Simulation summary

1. bare Mo(110), ordered monolayer of the alkyne C14H26 (R-C≡CH → RCC* + ½ H2, R = dodecyl), 4.09 molecules per nm², 2 per cell: rev-vdW-DF2 (remark: this kind of calculation missed its lab check; such tilts were far too large) mean tilt of the tails from the surface normal 42.5 degrees
2. a-InGaZnO (In:Ga:Zn = 1:2:1), O atom (bonded to 1 In, 1 Ga and 1 Zn; to 1 In, 1 Ga and 2 Zn without the defect; 3.92 Å from the defect) at an O vacancy holding two H (charge 0; as two H on metals; the missing O was bonded to 1 In, 2 Ga and 1 Zn; nearest metals Ga at 1.8 Å, Ga at 2.1 Å, In at 2.1 Å, Zn at 2.6 Å and Zn at 3.6 Å): HSE06 on r²SCAN geometries (remark: such values missed their lab check; a learned potential made the glass) quadrupole coupling C_Q of ¹⁷O -4.75 MHz